Calculated properties

As substituting for Si at the Σ5 (001) twist grain boundary in diamond-cubic Si, most stable site, charge 0, one solute atom per 1.48 nm²; r²SCAN (remark: a carrier is delocalized, so it depends on the cell's size); nearest Si neighbor distance of the As solute: 2.34 Å; Bader charge of solute As: -0.93 e; magnetic moment of the As solute (Hirshfeld): 0.06 Bohr magnetons; Voronoi volume of the As solute: 20.3 Å³